Calculated properties

When AgInSn [P3m1] is calculated with DFT (LDA), the calculated band gap Eg is 0.00 eV.

We ran DFT (r2SCAN) on Si11GeN16 [P1] (uniaxially strained by +1% along [001]) and found that its energy relative to the unstrained structure is 1.084 meV/atom and its uniaxial stress (+ tensile, − compressive) is 3.569 GPa.

When SiO2 [P6222] (+1% biaxial strain in the (0001) plane) is calculated with DFT (PBEsol), the effective mass of electrons is 0.52 m0. Measurements on SiO2 (amorphous) find an electron mass of 0.5 m_e (film, tunnelling effective mass, thermally grown thin oxide, Fowler-Nordheim tunnelling).

We ran DFT (LDA) on In2GaP2Sb [P3m1] (remark: doubtful: it includes the strain energy of another functional's geometry) and found that its formation energy per atom is -0.19 eV per atom.